Computed values

formula & space group & case & theory & result \\
\hline
AgMoPt & I4mm & at the lattice parameters of MoRhPt & HSE06 & density of states within about 0.2 eV of the Fermi energy 0.417 states/eV per atom; average Fermi velocity 6.582 10⁵ m/s \\
WP2 & Cmc21 & +1% biaxial strain in the (001) plane & PBEsol & density of states within about 0.2 eV of the Fermi energy 0.191 states/eV per atom; total energy per atom referenced to zero strain 3.754 meV/atom; ⟨σ$_∥$⟩ (tension positive) 4.063 GPa \\
alpha-O$_4$Sr$_2$V & I4/mmm & (001) plane strained biaxially by +3% & optB88-vdW & density of states within about 0.2 eV of the Fermi energy 0.451 states/eV per atom; spin polarization near the Fermi level 85.74 %; largest local spin magnetic moment μ$_{spin}$ 0.723 μB \\
Al$_2$CuRh & P4/mmm & - & WC & density of states within about 0.2 eV of the Fermi energy 0.356 states/eV per atom; average Fermi velocity 7.114 10⁵ m/s \\